Sn$_2$Al$_3$RuZr$_3$ [P$\bar{6}$2m] by MACE-MPA-0 (machine-learned potential) → bulk modulus B$_0$ 97 GPa
Al$_2$AgZr [P4/mmm] by PBEsol → bulk modulus B$_0$ 115 GPa
ordered HfSe$_{0.5}$S$_{0.5}$ [Imma] by r2SCAN → bulk modulus B$_0$ 91 GPa
Ni$_2$ZnSb [Fm$\bar{3}$m] by HSE06 → bulk modulus B$_0$ 135 GPa
GaAgBa$_2$ [R3m] by PBEsol → bulk modulus B$_0$ 14 GPa
Li$_4$Rb$_2$PSb [Pmm2] by HISS+SOC → bulk modulus B$_0$ 20 GPa
Co$_4$Nb$_3$TaSi$_4$ [P$\bar{4}$3m] by PBEsol → bulk modulus B$_0$ 211 GPa
SnZn$_2$SiSb$_2$P$_2$ [P1] by PBEsol → bulk modulus B$_0$ 64 GPa